DFT results

| compound | case | method | shortest bond from adsorbate Ir to surface Ir [Å] | longest Ir-C bond length within the adsorbate [Å] | longest C-C bond length within the adsorbate [Å] | longest Ir-O bond length within the adsorbate [Å] | longest C-O bond length within the adsorbate [Å] |
|---|---|---|---|---|---|---|---|
| Ir(C2H4)2(acac)* on Ir(211) with 7.7 pre-adsorbed O* per nm² | 1.82 nm² cell, acac: acetylacetonate | rev-vdW-DF2 | 2.70 | 2.21 | 1.50 | 2.13 | 1.30 |